DFT results

TmNiIn (P-62m)
functional: r2SCAN meta-GGA
closest Ni–In contact distance: 2.64 Å
closest Tm–Ni contact distance: 2.89 Å

LaCuZn3 (P63/mmc)
functional: r2SCAN meta-GGA
n(Zn 3d) per atom summed over filled states: 10
centre of gravity of the occupied Zn 3d states with respect to the Fermi energy: -7.32 eV